DFT results

r²SCAN gives Th2Mn6NiPtP24 (R-3) a ΔE_f of -0.55 eV/atom. AMSET without the carriers' screening of phonons (r2SCAN's bands fitted to HSE06's, with spin-orbit coupling) predicts that Cd2Sn3O8 (C2/m) (temperature: 900, bands: hse06, carriers: electrons, doping: 19) has a Seebeck coefficient calculated with AMSET at 900 K and an electron concentration of 10¹⁹ cm⁻³ of -259 μV/K, a (S²σ)_max (n-type, T = 900 K, AMSET) of 2.7 μW/(cm K²), a maximum n-type power factor along the best axis at 900 K (AMSET) of 2.8 μW/(cm K²), a thermoelectric power factor (PF) anisotropy ratio, best/worst axis, with electron doping optimised for the best axis (AMSET, T = 900 K) of 1.2 and a peak n-type ZT at 900 K with an assumed lattice thermal conductivity of 0.20. r²SCAN gives orthorhombic BaSi2O5 an ε_∞ (r2SCAN) of 2.65. In experiments on AgO (P21/c), the density is 7.44 g/cm³ (298 K). PBEsol predicts that AgO (C2/c) has a density ρ of 7.01 g/cm³, a formation energy with respect to competing phases of 47 meV/atom and a DOS at the Fermi level of 0.11 per eV per atom. Boltzmann equation in the hybrid HSE06 predicts that CuIrO2 (R-3m) (temperature: 300) has a directionally averaged HSE06 κ_L at 300 K of 102.6 W/m-K, a lattice thermal conductivity along the least conductive direction at 300 K (BTE, HSE06) of 70.71 W/m-K, an anisotropy factor κ_lat(max)/κ_lat(min) at T = 300 K from the BTE with the HSE06 hybrid functional of 1.68, a HSE06 mean relative line width of the phonon modes at 300 K from the Peierls-Boltzmann equation of 0.22 % and an off-diagonal fraction κ_OD/κ_L at 300 K from phonon Boltzmann transport at the HSE06 level of 0.07 %. r2SCAN+U gives CaTa4O11 (P6_322) a shear modulus of 57 GPa and an E-modulus of 155 GPa. r²SCAN predicts that ordered In0.5Ga0.5P (Pna2_1) has a volume of 22.8 Å3/atom. r²SCAN predicts that Ag7AsSe2S4 (P2_13) has a volume of 21.6 Å3/atom.